{"compound": "Pt2HfSe4Te2", "space_group": "Cm, no. 8", "system": "-1% equibiaxial strain in (001)", "method": "r2SCAN+D3(BJ)", "remark": "doubtful: the gap is so narrow that the bands may be crossed or inverted", "theoretical Eg [eV]": 0.0}
{"compound": "C12H14Cl4N4O2Pt", "space_group": "P-1", "system": "at 1.5 GPa", "method": "HSE06+D3(BJ)", "remark": "doubtful", "hole eff. mass (directional harmonic avg.) [m0]": 3.908}
{"compound": "BiIn5Au2Ni2", "space_group": "P3m1, no. 156", "method": "DFT-HSE06", "remark": "doubtful: it relaxed to a cell whose proportions differ from the given one's by over 8%", "mean atomic volume [Å^3/atom]": 21}
{"compound": "MoSc6O12", "space_group": "R-3, no. 148", "method": "mBJ", "theoretical min. direct gap [eV]": 3.137}
{"compound": "V8Nb", "space_group": "I4/mmm", "method": "MACE-MPA-0 (machine-learned potential)", "Voigt–Reuss–Hill shear modulus [GPa]": 19.16, "Hill-averaged Young's modulus [GPa]": 55.37, "elastic constant C11 [GPa]": 253.8, "elastic constant C12 [GPa]": 122.6, "elastic constant C13 [GPa]": 126.8, "elastic constant C33 [GPa]": 251.8}
{"compound": "SnAu5", "space_group": "C2/m, no. 12", "method": "WC", "electronic DOS in a window of about ±0.2 eV centered on the Fermi energy [states/eV per atom]": 0.284}
{"compound": "NiPt3Fe4", "space_group": "Pmmm, no. 47", "method": "DFT-HSE06", "formation energy [eV atom⁻¹]": -0.5}
{"compound": "FeMoSrP2", "space_group": "I-4m2, no. 119", "method": "PET-OMat-S (machine-learned potential)", "Voigt–Reuss–Hill shear modulus [GPa]": 27.34, "Hill-averaged Young's modulus [GPa]": 72.91, "elastic constant C11 [GPa]": 100.4, "elastic constant C12 [GPa]": 69.62, "elastic constant C13 [GPa]": 58.27, "elastic constant C33 [GPa]": 88.16}
{"compound": "BiBaSe2F", "space_group": "P4/nmm, no. 129", "method": "DFT-HSE06", "E_onset (α = 10 μm⁻¹) [eV]": 1.403, "R at 589 nm [%]": 47.96, "n(589 nm)": 4.248, "optical extinction coefficient at a wavelength of 589 nm": 2.261, "n(193 nm)": 1.856, "optical extinction coefficient at a wavelength of 193 nm": 0.971}
{"compound": "Pd5MnSi", "space_group": "P4/mmm, no. 123", "method": "MACE-MPA-0 (machine-learned potential)", "remark": "without LO-TO splitting", "highest-frequency Γ mode without LO–TO splitting [cm^-1]": 338}
{"compound": "t-ZrO2", "system": "+1.5% [100]/[001] shear strain", "method": "vdW-DF", "E_strain [meV/atom]": 0.089, "τ [GPa]": 0.182}
{"compound": "Mg3SiS2F6", "space_group": "P-3m1", "method": "HSE06+D3", "density [g/cm^3]": 2.934, "mean distance to the closest neighbouring atom [Å]": 1.964, "unit-cell edge length a [Å]": 6.644, "unit cell dimension c [Å]": 4.132, "mean distance d_avg of the 2 nearest atoms from the Mg site [Å]": 2.322}
{"compound": "Sn2VSe6", "space_group": "P-31m, no. 162", "method": "r2SCAN+rVV10", "remark": "not the ground state; doubtful", "formation energy [eV atom⁻¹]": -0.5}
{"compound": "Cd4S2SeTe", "space_group": "R3m, no. 160", "method": "PET-OMat-S (machine-learned potential)", "mean atomic volume [Å^3/atom]": 23}
{"compound": "Ga4TaNb3O16", "space_group": "C2", "method": "DFT-PBEsol", "remark": "doubtful", "hole eff. mass (directional harmonic avg.) [m0]": 2.091}
{"compound": "Zn4SSePo2", "space_group": "I-42m, no. 121", "system": "ε = +3% along [110], all other strain components zero", "method": "DFT-PBEsol", "E_strain [meV/atom]": 5.759, "uniaxial stress (+ tensile, − compressive) [GPa]": 2.558}